Computed values

| Formula | Space group | Method | Result |
|---|---|---|---|
| Ag<sub>4</sub>YLa<sub>3</sub> | P4/mmm | r2SCAN | interband ε<sub>2</sub> at 3 eV 7.2; interband ε<sub>2</sub> at 5 eV 5.2 |
| RbKNpO4 | I4mm | r2SCAN+U | Rb 4p orbital occupancy per atom 5.9; Rb 4p-band center vs. VBM (occupied states) -9.38 eV; K 3p orbital occupancy per atom 6.0; K 3p-band center vs. VBM (occupied states) -12.37 eV; Np 6d orbital occupancy per atom 1.7; Np 6d-band center vs. VBM (occupied states) -3.07 eV |